HSE run on CaLaCuTe3 (space group P21/m), (010) surface, 8.6 Å film finished: computed band gap = 2.05 eV
HISS run on monoclinic Zr2TaSnSe8 (space group Pm, #6) finished: computed band gap = 0.00 eV
PBEsol+DMFT run on Fe3Si4 (space group C2/m), (010) surface, 5.4 Å film finished: computed band gap = 0.00 eV
SCAN+rVV10 run on monoclinic Cd3Hg2Se2Te3(010) surface (space group Cm, #8), 9.0 Å film finished: computed band gap = 1.14 eV